Crystal, Symmetry, System, Method, Remark, Result
NiBaF4(010), "Cmc2_1, #36", 21.6-Å-thick slab, r2SCAN, -, magnetic moment 0.33 μB per atom
RaPtBr2Cl4, C2, -, PBEsol, doubtful, electron effective mass 0.44 electron masses
Al2GaCu8, "P-1, #2", -, PBEsol, doubtful: it relaxed to a cell whose proportions differ from the given one's by over 8%, density of states within about 0.4 eV of the Fermi level 0.276 states/eV per atom
Co7Ir, "Fm-3m, #225", "neutral vacancy on the cobalt sublattice (VCo) (next to 12 Co), in the iridium-rich limit, using a cell of 32 atoms", HSE06, doubtful: it includes the strain energy of another functional's geometry, formation energy 1.28 eV
TiCu2, P63/mmc, "Fe substituting for Cu (site 1 of 2), 1 in 24", r2SCAN, -, substitution energy 0.87 eV
Sn3YLa4, "I4/mcm, #140", -, r2SCAN+SOC, doubtful: it includes the strain energy of another functional's geometry, formation energy -0.85 eV per atom
InZnZr2(100), "I4/mmm, #139", 10.8-Å-thick slab, BEEF-vdW, doubtful: it includes the strain energy of another functional's geometry, surface energy 1.44 J/m²
Pd2Cu3AuPt2, "Fmmm, #69", -, PET-OMAD-S (machine-learned potential), -, formation energy -0.07 eV per atom
Au2NiSb6, "P-31m, #162", -, HSE06, -, density of states within about 0.4 eV of the Fermi level 0.359 states/eV per atom
Sn2CaS5, "Pmmn, #59", -, evGW0@r2SCAN, -, calculated band gap 2.84 eV
SrBaGe2, "Pmc2_1, #26", "neutral vacancy on the barium sublattice (VBa), 32-site supercell, all Δμ = 0 relative to the elemental phases", r2SCAN+SOC, doubtful: it includes the strain energy of another functional's geometry, formation energy 2.13 eV
HfIn2, P4/mmm, "Sn substituting for In, 1 in 16", rMS-RPBEl, -, density of states within about 0.4 eV of the Fermi level 0.667 states/eV per atom
Ti3Cu4, I4/mmm, "Sc substituting for Ti (10-fold site), 1 in 15", r2SCAN+rVV10, -, substitution energy -0.14 eV
LiSbS, P21/m, -, PET-OMAD-S (machine-learned potential), -, volume 22.7 Å³ per atom
Pd2Pt3Ba8, "C2/m, #12", "neutral palladium-on-platinum antisite (PdPt) (site 2 of 2), 26-site supercell, all Δμ = 0 relative to the elemental phases", PBEsol, -, formation energy 0.56 eV
Ba2BiSbO6, C2/m, -, MACE-MPA-0 (machine-learned potential), -, energy of mixing from BaBiO3 and BaSbO3 in the C2/m structure -122.4 meV/atom